Calculated properties

| Compound | Case | Method | Remark | Result |
|---|---|---|---|---|
| bare Al(111) | ordered monolayer of the alkyne C6H10 (R-C≡CH → RCC* + ½ H2, R = butyl), 3.63 molecules per nm², 1 per cell | rev-vdW-DF2 | - | number of gauche defects in the tails 0 per cell; average number of bonds formed with the substrate 2 per molecule; bond length ⟨r(C_mol–Al_surf)⟩ 2.18 Å |
| uncovered (110) surface of TiO2 with the rutile structure | ordered monolayer of the carboxylic acid C13H26O2 (R-COOH → RCOO* + H*, R = dodecyl, H* on a surface anion), 5.23 molecules per nm², 2 per cell | rev-vdW-DF2 | sensitive to the slab's thickness; not every molecule is bonded to the surface; protons moved, so the layer isn't quite the equation's product | number of gauche defects in the tails 0 per cell; average number of bonds formed with the substrate 1 per molecule; bond length ⟨r(O_mol–Ti_surf)⟩ 2.06 Å |
| pristine GaN(10-10) | ordered monolayer of the phosphonic acid C11H25O4P (R-PO(OH)2 → RPO3H* + H*, R = 11-hydroxyundecyl, H* on a surface anion), 3.04 molecules per nm², 1 per cell | rev-vdW-DF2 | protons moved, so the layer isn't quite the equation's product | number of gauche defects in the tails 0 per cell; average number of bonds formed with the substrate 2 per molecule; bond length ⟨r(O_mol–Ga_surf)⟩ 1.85 Å |
| bare Ru(0001) | ordered monolayer of the alcohol C10H5F17O (R-OH → RO* + ½ H2, R = 1H,1H,2H,2H-perfluorodecyl), 3.17 molecules per nm², 2 per cell | rev-vdW-DF2 | - | number of gauche defects in the tails 0 per cell; average number of bonds formed with the substrate 3 per molecule; bond length ⟨r(O_mol–Ru_surf)⟩ 2.16 Å |